* Si(100)-(2×1):Br with one Br per dimer Si atom, one impact of a neutral 15 eV Ar atom, incident along the normal, aimed at a point 0.1 Å from the middle of the widest gap between the top atoms, on a line that passes 1.90 Å from Si 1.2 Å below the top and 0.15 Å from Si 2.5 Å below the top, slab at 0 K: r2SCAN molecular dynamics (remark: the total energy wasn't well conserved; one trajectory, not a mean) max. recoil energy (target Si atoms) 2.69 eV, max. recoil energy (target Br atoms) 0.42 eV